Simulation summary

We ran transition-state theory on r²SCAN+rVV10 on the reaction [C6H5N]H* + Hf(NMe2)4 → [C6H5N]Hf(NMe2)3* + HNMe2 (Hf(NMe2)4 = tetrakis(dimethylamido)hafnium) at a full inhibitor layer of aniline (bound by aniline → C6H6N* + ½ H2; 3.9 per nm²), less one molecule per cell, on bare (100) face of copper (supercell area 1.01 nm², p_gas = 10 Pa) (remark: not checked against measurements; with estimated vibrations) and found that its log10 of the net rate per site in s⁻¹, ignoring competing reactions (150 °C) is -9.1, its log10 of the net rate per site in s⁻¹, ignoring competing reactions (250 °C) is -8.4 and its log10 of the net rate per site in s⁻¹, ignoring competing reactions (350 °C) is -7.9. When the reaction MoO2Cl2 → MoO2Cl* + Cl* at a full inhibitor layer of (dimethylamino)trimethylsilane (bound by SiMe3(NMe2) → SiC5H14N* + ½ H2; 2.2 per nm²), less one molecule per cell, on bare Ru(10-10) (0.92 nm² cell) is calculated with optB88-vdW//r²SCAN+rVV10 (remark: not checked against measurements; its electronic state is in doubt; r2SCAN+rVV10's magnetism here may be an artefact), the transition-state energy (relative to the separated reactants) is -3.76 eV and the reaction energy (from the separated reactants to the adsorbed products) is -4.16 eV. When the reaction MoCl5 → MoCl5* (between the inhibitors) at a full inhibitor layer of CF3C2H4SH (bound by CF3C2H4SH → C3H4SF3* + ½ H2; 6.1 per nm²), less one molecule per cell, on bare (110) face of tungsten (surface cell area 1.48 nm²) is calculated with optB88-vdW//r²SCAN+rVV10 (remark: not checked against measurements; the inhibitors move aside, over an unknown barrier; the reference layer relaxed to a lower form; the top may be a constrained point on the way into the layer), the transition-state energy (relative to the separated reactants) is 0.95 eV and the activation barrier (from the adsorbed state) is 1.60 eV. We ran r²SCAN+rVV10 on the reaction Hf(MeCp)2Me2 → Hf(MeCp)Me2* + MeCp* (Hf(MeCp)2Me2 = dimethylbis(methylcyclopentadienyl)hafnium) on bare (110) face of molybdenum (surface cell area 1.12 nm²) (remark: this method missed its lab check on barriers; a higher saddle may lie on the way; crowded by its periodic images; the adsorbed molecule has a nearly broken bond; the saddle covers only part of the step; the saddle may be that of another motion) and found that its activation barrier (from the adsorbed state) is 0.07 eV.